Computed values

rutile germanium oxide by DFT-r2SCAN => formation energy from the elements -1.82 eV per atom [experiment: formation enthalpy -580 kJ/mol, or -2 eV/atom (α, tetragonal)]